Simulation summary

[an estimate of Ce³⁺'s light (r2SCAN+U ΔSCF and a learned potential's force constants)] Cs3LaI6 in #84: estimated Stokes shift of the Ce³⁺ emission = 0.09 eV, estimated PL linewidth of each Ce(III) doublet component at room temperature = 116 meV